{"formula": "Mg3FeO4", "sg": "Pm-3m", "xc": "r²SCAN+U", "average voltage vs. Li down to 1.5 V [V]": 1.71, "specific capacity for lithium down to 1.5 V [mAh/g]": 174, "volume change on Li uptake down to 1.5 V [%]": 15, "fraction of the capacity that full reduction of Fe could account for [%]": 100}
{"formula": "BaBi2O4", "sg": "C2/m", "xc": "DFT (r2SCAN)", "average voltage vs. Li down to 1.5 V [V]": 1.76, "specific capacity for lithium down to 1.5 V [mAh/g]": 260, "volume change on Li uptake down to 1.5 V [%]": 24, "fraction of the capacity that full reduction of Bi could account for [%]": 100}
{"formula": "CaCu2O4", "sg": "I4_1/a", "xc": "DFT (r2SCAN)", "average voltage vs. Li down to 1.5 V [V]": 2.29, "specific capacity for lithium down to 1.5 V [mAh/g]": 696, "volume change on Li uptake down to 1.5 V [%]": 60, "fraction of the capacity that full reduction of Cu could account for [%]": 100}
{"formula": "Al2SnO4", "sg": "Ama2", "xc": "DFT (r2SCAN)", "average voltage vs. Li down to 1.5 V [V]": 2.20, "specific capacity for lithium down to 1.5 V [mAh/g]": 226, "volume change on Li uptake down to 1.5 V [%]": 1, "fraction of the capacity that full reduction of Sn could account for [%]": 100}
{"formula": "BiAl(BO3)2", "sg": "C2", "xc": "DFT (r2SCAN)", "average voltage vs. Li down to 1.5 V [V]": 2.51, "specific capacity for lithium down to 1.5 V [mAh/g]": 227, "volume change on Li uptake down to 1.5 V [%]": -7, "fraction of the capacity that full reduction of Bi could account for [%]": 100}